Compound	Space group	Functional	Result
monoclinic NiPd2Sb4	C2/m	r2SCAN	unscreened free-carrier plasma energy ħω_p 5.61 eV; minimum Drude plasma frequency over polarization directions 4.56 eV; lowest plasmon energy 16.30 eV; Q_LSP (−ε′/ε″) at 633 nm 0.36; solar absorptance of an opaque sample 31 %; luminous transmittance of a 10 nm thick film 19 %
cubic V6CrCo	Pm-3	r2SCAN	unscreened free-carrier plasma energy ħω_p 3.01 eV; minimum Drude plasma frequency over polarization directions 2.69 eV; lowest plasmon energy 11.53 eV; Q_LSP (−ε′/ε″) at 633 nm 0.26; solar absorptance of an opaque sample 32 %; luminous transmittance of a 10 nm thick film 12 %
monoclinic Y2Pd2Zn3	C2/m	r2SCAN	unscreened free-carrier plasma energy ħω_p 4.30 eV; minimum Drude plasma frequency over polarization directions 3.39 eV; lowest plasmon energy 12.86 eV; Q_LSP (−ε′/ε″) at 633 nm 0.50; solar absorptance of an opaque sample 36 %; luminous transmittance of a 10 nm thick film 31 %
cubic SrNi4Sb12	Im-3	r2SCAN	unscreened free-carrier plasma energy ħω_p 3.73 eV; lowest plasmon energy 15.55 eV; solar absorptance of an opaque sample 38 %; luminous transmittance of a 10 nm thick film 18 %; ⟨ε2^inter⟩ (800–2500 nm) 40
Ga2Ti5N3	R-3m	r2SCAN	unscreened free-carrier plasma energy ħω_p 2.93 eV; minimum Drude plasma frequency over polarization directions 2.59 eV; lowest plasmon energy 15.31 eV; Q_LSP (−ε′/ε″) at 633 nm 0.11; solar absorptance of an opaque sample 42 %; luminous transmittance of a 10 nm thick film 22 %
BaPtPb3	I4mm	r2SCAN	unscreened free-carrier plasma energy ħω_p 4.21 eV; minimum Drude plasma frequency over polarization directions 3.34 eV; lowest plasmon energy 10.55 eV; Q_LSP (−ε′/ε″) at 633 nm 0.15; solar absorptance of an opaque sample 41 %; luminous transmittance of a 10 nm thick film 23 %
Y2Ga6Al	P-3m1	r2SCAN	unscreened free-carrier plasma energy ħω_p 4.79 eV; minimum Drude plasma frequency over polarization directions 4.00 eV; lowest plasmon energy 14.28 eV; Q_LSP (−ε′/ε″) at 633 nm 0.15; solar absorptance of an opaque sample 33 %; luminous transmittance of a 10 nm thick film 14 %
tetragonal Ba2SrPt2	P4/mbm	r2SCAN	unscreened free-carrier plasma energy ħω_p 1.96 eV; minimum Drude plasma frequency over polarization directions 1.84 eV; lowest plasmon energy 7.21 eV; solar absorptance of an opaque sample 57 %; luminous transmittance of a 10 nm thick film 39 %; spectral extent of optical hyperbolicity 0.00 eV
TiFeSi2	Pbam	r2SCAN	unscreened free-carrier plasma energy ħω_p 1.42 eV; minimum Drude plasma frequency over polarization directions 1.08 eV; lowest plasmon energy 20.17 eV; solar absorptance of an opaque sample 48 %; luminous transmittance of a 10 nm thick film 24 %; spectral extent of optical hyperbolicity 0.00 eV
Ba2Ni2Cu	Immm	r2SCAN	unscreened free-carrier plasma energy ħω_p 3.04 eV; minimum Drude plasma frequency over polarization directions 1.79 eV; lowest plasmon energy 8.27 eV; solar absorptance of an opaque sample 46 %; luminous transmittance of a 10 nm thick film 29 %; spectral extent of optical hyperbolicity 0.00 eV
monoclinic YPdZn	C2/m	r2SCAN	unscreened free-carrier plasma energy ħω_p 4.49 eV; minimum Drude plasma frequency over polarization directions 3.44 eV; lowest plasmon energy 12.42 eV; Q_LSP (−ε′/ε″) at 633 nm 0.88; solar absorptance of an opaque sample 35 %; luminous transmittance of a 10 nm thick film 38 %
orthorhombic YIr	Pnma	r2SCAN	unscreened free-carrier plasma energy ħω_p 1.98 eV; minimum Drude plasma frequency over polarization directions 1.24 eV; lowest plasmon energy 9.68 eV; solar absorptance of an opaque sample 42 %; luminous transmittance of a 10 nm thick film 19 %; spectral extent of optical hyperbolicity 0.00 eV